Calculated properties

* fluorinated anatase TiO2(101), with 5.2 terminal F and 5.2 bridging F per nm², after adsorbing 3.4 HF per nm², in-plane supercell area: 1.16 nm2: r²SCAN+rVV10 (remark: a rebuilt layer, which a real surface needn't reach; from a provisional projection) mean ICOHP of the intact back bonds to F, O before the modification (lifted surface Ti bonded to 3 F of the added atoms) -3.52 eV, mean ICOHP of the intact back bonds to F, O after the modification (lifted surface Ti bonded to 3 F of the added atoms) -2.32 eV